DFT results

1. YUO4 [P4/mmm]: r²SCAN (remark: doubtful) density of states within about 0.2 eV of the Fermi level 0.175 states/eV per atom, spin polarisation near the Fermi level 99.98 %
2. Fe2Co3Pd2 [#12]: GGA-PBEsol formation energy 0.07 eV/atom
3. Al7P6Sb [#8]: r²SCAN lattice constant a 13.05 Å, lattice constant b 3.939 Å, lattice constant c 11.81 Å, density 2.729 g/cm³, mean distance to the nearest neighbour 2.386 Å, β of the conventional cell 95.69 °
4. Sr3CoN3 [#63]: HSE theoretical smallest direct gap 1.503 eV, largest spin moment on one atom 1.687 μB
5. U2BiN2 [I4/mmm], +0.8% biaxial strain in the (001) plane: WC net magnetic moment 0.60 μB/atom
6. AgTe2O5 [#15], -0.8% (001) biaxial strain: r2SCAN+D3(BJ) longest distance from O to its first shell of neighbours 2.147 Å, strain normal to the (001) plane 0.829 %
7. PdS2Br6 [#2]: optB88-vdW volume 27.1 Å³/atom
8. NbWS3Se [P3m1]: r2SCAN-L (remark: doubtful: it includes the strain energy of another functional's geometry) formation energy -0.96 eV/atom
9. Mg5S2SeTe2 [#8]: BLYP+D3(BJ) formation energy -1.37 eV/atom
10. MgIn2SnO6 [P-6m2]: GGA-PBEsol formation energy -1.76 eV/atom
11. In2B2PAsSb2 [Amm2]: MACE-MPA-0 (machine-learned potential) volume 22.1 Å³/atom
12. Pb2CdS2Se [Imm2], +2.25% shear strain between [001] and [100]: GLLB-SC theoretical band gap 1.07 eV
13. GaAlSbAs [#25]: HSE06+BSE median energy of the optical transitions 3.726 eV
14. Na2SnF6 [#162]: GGA-PBEsol theoretical smallest direct gap 5.197 eV
15. RuFe2Al3 [#123]: GGA-PBEsol theoretical band gap 0.00 eV
16. Zr2Ti2C3N [#166]: rev-vdW-DF2 volume 11.4 Å³/atom
17. TlMnF3 [Pm-3m], +2% uniaxial strain along [001]: MACE-MPA-0 (machine-learned potential) energy relative to the unstrained cell 1.320 meV/atom, uniaxial stress, positive in tension 1.287 GPa
18. Zr3Ni4Ge2Si2 [Immm], +1% biaxial strain in the (010) plane: r²SCAN volume 14.7 Å³/atom
19. Cu2SiS2Se [#44]: HSE theoretical band gap 1.25 eV
20. RuNi5Cu2 [#187]: PET-OMat-S (machine-learned potential) shear modulus (Hill average) 71.31 GPa, Young's modulus (Hill average) 190.6 GPa, elastic constant C11 309.2 GPa, elastic constant C12 162.7 GPa, elastic constant C13 120.6 GPa, elastic constant C33 322.9 GPa
21. NaLi3Ta4O12 [#204]: GGA-PBEsol bulk modulus 144 GPa
22. monoclinic CBr4, under 8 GPa: rVV10 (remark: without LO-TO splitting) highest zone-center phonon frequency 631 cm-1
23. Na2LiPSe4 [I-4]: TASK hole mass (harmonic mean over directions) 1.057 m_e, median energy of the optical transitions 7.817 eV
24. HRhS2 [#31], -1.6% (010) biaxial strain: DFT-LDA energy relative to the unstrained cell 5.071 meV/atom, mean in-plane stress, positive in tension -3.296 GPa